DFT results

| formula | system | functional | remark | result |
|---|---|---|---|---|
| polar orthorhombic (Pca21) Hf0.5Zr0.5O2 with S on 3.12% of the anion sites | zero stress, single Hf16Zr16O62S2 SQS, single domain, axis 1 ∥ long axis, axis 3 ∥ P (fluorite reference) | r²SCAN | not checked against measurements | elastic constant C11 366 GPa; elastic constant C22 368 GPa; elastic constant C33 354 GPa; elastic constant C23 125 GPa; elastic constant C13 104 GPa; elastic constant C12 149 GPa |
| charge-compensated Al/Ti co-doped polar orthorhombic HfO2 (Pca2_1) with Al on 6.25% and Ti on 3.12% of cation sites and vacancies on 1.56% of O sites | zero stress, single Hf29Al2TiO63 SQS, single domain, axis 1 ∥ long axis, axis 3 ∥ P (fluorite reference) | r²SCAN | not checked against measurements | elastic constant C11 278 GPa; elastic constant C22 392 GPa; elastic constant C33 399 GPa; elastic constant C23 130 GPa; elastic constant C13 80 GPa; elastic constant C12 113 GPa |
| wurtzite AlN with Hf on 8.33% of the cation sites and C on 8.33% of the anion sites | stress-free, Al44Hf4C4N44 SQS supercell, one configuration, monodomain | r2SCAN+rVV10 | not checked against measurements | elastic constant C11 378 GPa; elastic constant C12 153 GPa; elastic constant C13 110 GPa; elastic constant C33 340 GPa; elastic constant C44 123 GPa |
| Ca-doped polar orthorhombic Hf0.5Zr0.5O2 (Pca2₁) with Ca on 6.25% of cation sites and charge-compensating vacancies on 3.12% of O sites | (001) layer strained biaxially by 0%, random alloy modelled by a single Hf15Zr15Ca2O62 SQS, no domain walls, long axis as 1 and polarization direction as 3, fluorite taken as the nonpolar reference | r²SCAN | not checked against measurements | elastic constant C11 342 GPa; elastic constant C22 370 GPa; elastic constant C33 376 GPa; elastic constant C23 126 GPa; elastic constant C13 109 GPa; elastic constant C12 137 GPa |
| polar o-ZrO2 with 6.25% of the cations replaced by La, placed by filling adjacent cation planes normal to its b axis in turn, and 1.56% of the O sites vacant for compensation | fully relaxed Zr30La2O63 supercell, single-domain, x_1 along the long axis and x_3 along P, with P referenced to fluorite | HSE | not checked against measurements | elastic constant C11 306 GPa; elastic constant C22 371 GPa; elastic constant C33 373 GPa; elastic constant C23 125 GPa; elastic constant C13 89 GPa; elastic constant C12 119 GPa |
| wurtzite Al0.67Sc0.33N with B on 8.33% of the cation sites | (0001) film at +2% biaxial strain, one quasi-random Al28Sc16B4N48 cell, single domain | GGA-PBEsol | not checked against measurements | elastic constant C11 274 GPa; elastic constant C12 138 GPa; elastic constant C13 123 GPa; elastic constant C33 137 GPa; elastic constant C44 108 GPa |
| Sc-doped wurtzite AlN with Sc on 33.3% of cation sites | stress-free, Al32Sc16N48 SQS supercell, one configuration, monodomain | HSE | - | elastic constant C11 316 GPa; elastic constant C12 150 GPa; elastic constant C13 134 GPa; elastic constant C33 208 GPa; elastic constant C44 105 GPa |
| polar orthorhombic (Pca21) HfO2 with V on 6.25% of the cation sites and N on 3.12% of the anion sites | zero stress, single Hf30V2O62N2 SQS, single domain, axis 1 ∥ long axis, axis 3 ∥ P (fluorite reference) | r²SCAN | not checked against measurements | elastic constant C11 302 GPa; elastic constant C22 391 GPa; elastic constant C33 392 GPa; elastic constant C23 125 GPa; elastic constant C13 85 GPa; elastic constant C12 113 GPa |